First-principles data

Crystal & Symmetry & System & Functional & Remark & Result \\
\hline
AlV2C & P63/mmc & vacancy-assisted Ag migration, substitutional on the Al site, paired with V_Al & PBEsol on r2SCAN geometries & the same calculation in r2SCAN missed its lab check & diffusion activation energy at constant vacancy concentration 0.84 eV \\
amorphous multicomponent oxide with In, Ga and Zn cations in a mole ratio of 2:1:2 & - & metal atom (of those within 4 Å) whose 1s level changes most at an O vacancy (charge +2) & LAK ΔSCF on r2SCAN geometries & not checked against measurements; a learned potential made the glass; without the cell's charged background, about 0.2 eV higher per unit of positive charge; some sites include a lasting rearrangement of the glass & mean In 3d core-level binding-energy shift over the 6 sites bonded to 4 O (relative to the In mean in the defect-free film) 0.68 eV; mean In 3d core-level binding-energy shift over the 6 sites bonded to 5 O (relative to the In mean in the defect-free film) 0.44 eV; mean In 3d core-level binding-energy shift over the 3 sites bonded to 6 O (relative to the In mean in the defect-free film) 0.54 eV; Zn 2p ⟨ΔE_b⟩ over 12 Zn sites (zero at the mean Zn binding energy of the film without defects) 0.29 eV; Zn 2p CLS (min. of 12 Zn sites, site BE minus average Zn BE in the defect-free film) -1.02 eV; Zn 2p core-level binding energy shift relative to the Zn average in the defect-free film (maximum over 12 sites where the atom is Zn) 1.19 eV \\
O vacancy with 2 La in place of 2 Hf beside it near the interface of orthorhombic HfO2(100) on amorphous SiO2 & - & 0.7 Å from interface 1, on the orthorhombic HfO2 side & hybrid DFT (HSE06) & one site in one model; a lower state of another sort isn't counted; includes a wider rearrangement of the stack; a hybrid's energy for a metal is a doubtful reference; not checked against measurements & passivation reaction energy (negative if exothermic) exchanging atoms with double hcp La and hcp Hf (Fermi level at mid-gap of orthorhombic HfO2) 0.08 eV \\
bond-breaking step that turns adsorbed CH2CC into adsorbed CHCC plus hydrogen adatom on Co/Si-terminated CoSi2(110) & - & - & harmonic transition-state theory on rev-vdW-DF2 & this method missed its lab check on barriers & log10(k_f/s⁻¹) at 200 °C 7.3; log10(k_f/s⁻¹) at 300 °C 8.4; log10(k_f/s⁻¹) at 400 °C 9.1; lg(k_rev/s⁻¹) at 300 °C, site-normalised, unit coverages 7.5 \\
3C-SiC & F-43m & C on Si's site next to O on C's site, 3C polytype, charge +1, spin 1/2, about C3v symmetry, nucleus: C with 1 C at 1.56 Å and 3 Si at 1.92 to 1.94 Å, 1.56 Å from the atom with the most spin, mean of 3 alike & PBEsol on HSE06 geometries & - & carbon-13 contact hyperfine coupling -4.78 MHz; axial component b of the carbon-13 hyperfine tensor (A∥ = a + 2b) 1.50 MHz; site spin magnetisation (Voronoi-cell integration) 0.020 electrons \\
vacuum-separated ZrO2 (100) slab containing 6 cation planes and constructed from the non-centrosymmetric orthorhombic structure (space group Pca2_1) & - & polar axis along c, 1×2 cell, no passivation, 1 Zr replaced by Y with 1 interstitial H per 51 Å² cell, dopants in the first cation layer & LDA on r2SCAN+rVV10 geometries & the same calculation in r2SCAN+rVV10 missed its lab check; the doped film is only metastable; the doped film is only metastable with the dopants in the middle & Y seg. energy vs. mid-slab position (favourable when negative) -1.448 eV per Y \\
interstitial hydrogen near the interface between Si2N2O and Si(001) & - & 2.7 Å deep in the Si from interface 1, bonds to 1 N at charge +1 vs. 1 Si at charge -1 & hybrid DFT (HSE06) & one site in one model; this method missed its lab check & a_iso (29Si, atom with the most spin, q = 0) -115.4 MHz \\
gaseous SbCl2(SMe2) & - & name: dichloro(dimethyl sulfide)antimony & ωB97M-V//ωB97X-D3(BJ) & not checked against measurements; a ground state's spin is unsure & adiabatic EA (anion relaxes to weakly associated fragments) 1.91 eV \\
homogeneous gas-phase protolytic reaction between WO(OH)2F2 and H2O producing WO(OH)3F and HF & - & - & ωB97X-D3(BJ) & - & entropy of the singlet transition state relative to the separated reactants at 298 K and 1 bar -168.4 J/(mol K); zero-point energy correction to the activation enthalpy from separated reactants (singlet pathway) 3.0 kJ/mol \\
one Mn adatom on strained Cu(110) (ε_xx = ε_yy = +3%) & - & - & DFT (PBEsol) & not checked against measurements; the adatom is metastable, as it's lower once it enters or rearranges the surface & lowest hopping diffusion barrier 0.136 eV; activation energy for adatom hopping in the second easiest direction 1.232 eV; barrier for replacement of a surface-layer atom by the adatom (exchange process) 0.243 eV \\
amorphous SiO2 with 4.1 OH per nm² & - & reaction O-H* + O-Nb(OEt)4* → (O)2Nb(OEt)3* + EtOH (later ligand exchange; following O-H* + Nb(OEt)5 → O-Nb(OEt)4* + EtOH; the grafted Nb is bonded to one O and one OH of the surface), 1.45 nm² cell & r2SCAN+rVV10 & one patch of a glass that a learned potential made & position of the slab's highest filled level on the vacuum scale prior to the reaction step -6.60 eV; vacuum-referenced LUMO level of the slab prior to the reaction -2.28 eV; transition-state shift in the cell's outward dipole with respect to the surface before the reaction step 0.28 e Å \\
initially bare hexagonal La2O3(0001), after adsorbing 5.8 HBr per nm² & - & removal of one surface atom as LaBr3(g), 1.20 nm² cell & RPBE//r2SCAN+rVV10 & not checked against measurements; a rebuilt layer, which a real surface needn't reach; an upper bound & lowest removal energy found among the sites, with any ligands supplied by the surface 2.45 eV \\
amorphous In-Zn oxide (In:Zn = 1:3) & - & In atom (with a share of the trapped electrons; neighbours O at 2.13, 2.16 and 2.18 Å; nearest metal Zn at 2.53 Å; 2.2 Å from the defect) at an O vacancy holding one H (charge -1; as H on metal; the missing O was bonded to 2 In and 2 Zn; nearest metals Zn at 2.1 Å, In at 2.2 Å, In at 2.3 Å, Zn at 2.8 Å and Zn at 3.0 Å) & LAK on r2SCAN geometries & such values missed their lab check, which had only other elements; a learned potential made the glass; it may ionize in a larger cell; metals trap two of the electrons, and in HSE06 such forms are almost never as stable as charge +1 & ¹¹⁵In quadrupolar coupling constant C_Q -410 MHz; asymmetry parameter of the nuclear quadrupole interaction 0.40 \\
NiO (100) surface, no adsorbates & - & etch step *OH + *OH → *O + H2O(g) (H2O forming from OH and a neighbouring OH; once the site has reacted with 2 HBr), 1.38 nm² surface cell & ωB97M-V//r2SCAN+rVV10 & not checked against measurements; a higher saddle may lie on the way; includes a rearrangement after desorption; no Hubbard U; the initial surface may have a lower form & overall activation energy with desorption included, taken as the largest climb from any state to a later one 2.08 eV \\
gaseous Si(SiMe3)F3 & - & name: trifluoro(trimethylsilyl)silane & binary-encounter-Bethe (BEB) theory on G0W0 levels//ωB97X-D3(BJ) & this method missed its lab check & maximum total electron-impact ionization cross section 17.9 Å² \\
bare (010) β-Ga2O3 & - & surface Ga atom (bonded to 3 O, and to Cl of the adsorbate; 0.1 Å below the adsorbate-free surface's top heavy atom; Ga-O 1.76 to 1.87 Å, Ga-adsorbate Cl 2.41 Å; one of 2 alike) beside reacted SiHCl3 (split into Cl2HSi (on Ga and O) and Cl (on Ga)), adsorbed at a surface density of 0.73 × 10¹⁴ per cm² & PBEsol ΔSCF on r2SCAN+rVV10 geometries & its lab check passed, but had no case like this; the surface is metastable, as it has a lower form; its calibration, in a metal, may not carry over; other products may be lower & BE(Ga 2p3/2) relative to E_vac of the surface prior to adsorption (single-line experimental calibration) 1123.09 eV \\
MoP & P-6m2 & N migration by the interstitial mechanism, in the fastest direction, within the (001) plane & PBEsol + harmonic transition-state theory on rescaled r2SCAN geometries and vibrations & not checked against measurements; most of the impurity would be trapped at vacancies, so a measured diffusivity would be lower & log₁₀[D(100 °C)/(m² s⁻¹)] -33.7; log₁₀[D(400 °C)/(m² s⁻¹)] -21.4; log₁₀[D(800 °C)/(m² s⁻¹)] -15.6; Arrhenius activation energy E_a of diffusion at 400 °C 2.05 eV; base-10 logarithm of the Arrhenius prefactor for diffusion in m²/s at 400 °C -6.0 \\
P_Ta in a-Ta50C25N25 & - & average over sites & RPBE on r2SCAN geometries & not checked against measurements; a learned potential made the glass; some hops differ from the host atom's; only 2 sites gave a value; sites were chosen for an easy hop of the host's atom & dopant–vacancy pair binding energy, adjacent Ta vacancy, positive if attractive -0.26 eV; activation energy offset from tantalum self-diffusion by vacancy hopping (migration energy difference minus vacancy binding energy) 0.15 eV \\
Ti_3 cluster on hydroxylated α-Al2O3(0001) with 15.3 bridging OH groups per nm² & - & minimum-energy geometry found, adsorbate–surface reaction allowed & rev-vdW-DF2 & the same calculation in r2SCAN+rVV10 missed its lab check; it reacts with the surface, and a lower structure may well be missing & E/atom above the bulk metal -0.17 eV \\
CH3NCH2/Si-terminated Mo3Si(110) with an C precoverage of 8.9 nm⁻² & - & surface cell area 1.35 nm² & r2SCAN+rVV10//rev-vdW-DF2 & the same calculation in rev-vdW-DF2 missed its lab check on clean surfaces; the surface itself rearranges; may include a further rebuilding of the surface & chemisorption or physisorption energy (negative if bound) -1.61 eV; change in adsorption energy relative to the clean surface (positive = weaker binding) 0.13 eV \\
Si2CN4 & Aea2 & point defect Au_C & hybrid DFT (HSE06) & - & zero-phonon line for hole capture in charge state -2 3.24 eV; reorganization energy for hole capture by the q = -2 defect 0.98 eV; average phonon energy for hole capture in charge state -2 77 meV; classical NMP hole-capture barrier (initial charge state -2) 1.30 eV; photoluminescence peak energy for radiative recombination of a valence-band hole with the defect in charge state -2 2.26 eV; photoluminescence linewidth at 300 K for recombination of a valence-band hole with the defect in charge state -2 0.68 eV \\
luzonite-type AlGa3As4 & - & point defect Ru_Ga, ordered structure, atoms exchanged with the bulk elements & rev-vdW-DF2 with HSE06 band edges & not checked against measurements & formation energy with the Fermi level at midgap 2.42 eV; stable charge state q at midgap E_F 1 e \\
HfSiO4/Si(001) interface with a nearby oxygen vacancy & - & 0.7 Å into the amorphous HfSiO4 from interface 2, the lower (001) face of Si against HfSiO4, total charge +1, reaction: H in the O vacancy → the vacancy + H on a nearby anion & HISS & one path at one site in one model; not checked against measurements & forward activation energy 2.28 eV; activation energy for the reverse reaction, E_a,r 1.15 eV; energy change of the reaction (products minus reactants) 1.13 eV \\
amorphous multicomponent oxide with In, Ga and Zn cations in a mole ratio of 1:1:2 & - & O atom (bonded to 1 In, 1 Ga and 2 Zn; 2.93 Å from the defect) at interstitial H (charge +1; as a hydroxyl; nearest metals Zn at 2.4 Å, In at 2.6 Å, In at 2.7 Å, Zn at 2.9 Å and Zn at 3.0 Å) & HSE06 on r2SCAN geometries & such values missed their lab check; a learned potential made the glass & C_Q(¹⁷O) 4.73 MHz \\